| formula | functional | minimum distance across the interface d_min [Å] | interfacial dipole [eV] |
|---|---|---|---|
| Fm-3m Pd(110) on Pbam Ca2SnO4(101) | r2SCAN+rVV10 | 2.03 | 1.49 |
| Ti5Se4(100) (I4/m)/Sc2O3(110) (Ia-3) interface | r2SCAN+rVV10 | 1.98 | 1.10 |
| PdCoO2(0001) (R-3m)/CaCO3(10-14) (R-3c) interface | r2SCAN+rVV10 | 2.11 | 1.62 |
| P63/mmc Sm(0001) on R3c LiTaO3(11-20) | r2SCAN+rVV10 | 2.25 | -1.07 |